With r²SCAN, we obtain for a Pt_Pd center (site 1 of 3) in La2Pd4Ga3Al (space group #21) (1 out of 12) a substitution energy E_sub of -0.5 eV.
With HSE, we obtain for the (1 1 0) surface of Ru2AuAl3 (space group #123) (8.7 Å slab) an average DOS within approximately ±0.2 eV of the Fermi level of 0.278 states/eV per atom.
Calculations on As substituting for Se in Cd3SeTe2 (space group Cc) (1 in 6) with GGA-PBEsol yield a calculated largest E_g near the Fermi energy of 0.466 eV and a calculated energy gap between occupied and unoccupied states of 0.000 eV.
Calculations on a Mg_Sn^{×} center in Mg2Au4Sn (space group #12) (42-atom host supercell, chemical potentials taken from the elemental phases) with r²SCAN yield an energy of formation of -1.3 eV.